DFT results

a mean-field microkinetic model on r2SCAN+rVV10//rev-vdW-DF2 (worse than guessing on published processes) gives two-step (AB) thermal ALD of Mo on single-crystal Mo(110), A = Mo(CH2CHCHCH2)3, B = CH3CH2OH (doses: 10 Pa for 2 s then 100 Pa for 10 s, with 5 s purges) (remark: this model missed its lab check; the precursor already loosens a ligand as it lands; the model has no sink for the precursor's carbon, so any that stays limits growth; no growth of Mo, with solid C favoured; that may be false, as this functional puts deposition too far uphill) a net Mo atom uptake per ALD cycle at 200 °C of 0.00 atoms/nm², a net Mo atom uptake per ALD cycle at 300 °C of 0.00 atoms/nm² and a net Mo atom uptake per ALD cycle at 400 °C of 0.00 atoms/nm². a mean-field microkinetic model on rev-vdW-DF2 (worse than guessing on published processes) gives thermal ALD of Mo3Si on Si-terminated Mo3Si(110) from MoH2Cp2, then SiHCl3, then H2 (doses: 10 Pa for 2 s then 100 Pa for 10 s then 100 Pa for 10 s, with 5 s purges) (remark: this model missed its lab check; growth from the precursor alone may be false; the model has no sink for the precursor's carbon, so any that stays limits growth; some by-products' volatility is assumed; no growth of Mo3Si, with solid SiC favoured; that may be false, as this functional puts deposition too far uphill) a net Mo atom uptake per ALD cycle at 100 °C of 0.00 atoms/nm² and a net Si atom uptake per ALD cycle at 100 °C of 0.00 atoms/nm².